Calculated properties

SOGGA gives Ca₂AuBi (#225) ((001) plane strained biaxially by -1.5%) a lowest optical phonon at the zone centre (negative if imaginary) of 37.38 cm⁻¹.
GGA-PBEsol gives ordered Zr₂Al₀.₅Ga₀.₅ (#97) a lowest optical phonon at the zone centre (negative if imaginary) of 91.38 cm⁻¹, a resistivity from phonons at 300 K (in the basal plane) of 58.58 μΩ cm, a resistivity from phonons at 300 K (along c) of 34.20 μΩ cm, an electron-phonon coupling constant λ of 0.515 and an electrons' mean free path at 300 K of 3.169 nm.
MACE-MPA-0+D3(BJ) (machine-learned potential) gives ScYAl2N4 (P2/m) a lowest optical phonon at the zone centre (negative if imaginary) of 120.2 cm⁻¹.
PET-OMat-S (machine-learned potential) predicts that ordered Sn₀.₉Si₀.₁ (#160) has a lowest optical phonon at the zone centre (negative if imaginary) of 24.01 cm⁻¹.
r²SCAN predicts that wolframite InTaO4 (P2/c) (-0.5% biaxial strain in the (001) plane) has a lowest optical phonon at the zone centre (negative if imaginary) of 108.9 cm⁻¹.
GGA-PBEsol gives Cs₃LaY₂S₆ (#8) (in the Cs₃LaSc₂S₆ lattice) a lowest optical phonon at the zone centre (negative if imaginary) of 63.54 cm⁻¹, a mean electronic relative permittivity of 5.435 and a long-wavelength refractive index (mean over directions) of 2.331.
HSE gives Cr3Si (Pm-3n) (-1.2% biaxial strain in the (001) plane) a lowest optical phonon at the zone centre (negative if imaginary) of 225.6 cm⁻¹.
GGA-PBEsol predicts that RaAuSeF (P4/nmm) has a lowest optical phonon at the zone centre (negative if imaginary) of -52.94 cm⁻¹.
MACE-MPA-0 (machine-learned potential) predicts that NbRuIr (#194) has a lowest optical phonon at the zone centre (negative if imaginary) of 76.29 cm⁻¹.
GGA-PBEsol predicts that ZrCuSn (#194) has a lowest optical phonon at the zone centre (negative if imaginary) of -67.45 cm⁻¹.
r²SCAN predicts that VRuPtAu (#47) (remark: doubtful) has a lowest optical phonon at the zone centre (negative if imaginary) of 92.62 cm⁻¹.
HSE predicts that Cu₂ThSb₂ (#164) (in the Na₂ThSb₂ lattice) has a lowest optical phonon at the zone centre (negative if imaginary) of 36.96 cm⁻¹.
HSE predicts that WPtAg (#129) (under biaxial strain of +2.4% in the (001) plane, other dimensions fixed) has a lowest optical phonon at the zone centre (negative if imaginary) of 11.62 cm⁻¹.
rVV10 predicts that GaSBr (#12) (in the AlSBr lattice) has a lowest optical phonon at the zone centre (negative if imaginary) of 40.93 cm⁻¹.
PET-OMat-S (machine-learned potential) predicts that Pd₄AgAl₅ (#123) has a lowest optical phonon at the zone centre (negative if imaginary) of 55.35 cm⁻¹.
r2SCAN+D3(BJ) predicts that bismuth selenobromide (#186) ((0001) plane strained biaxially by +0.75%) has a lowest optical phonon at the zone centre (negative if imaginary) of 18.20 cm⁻¹.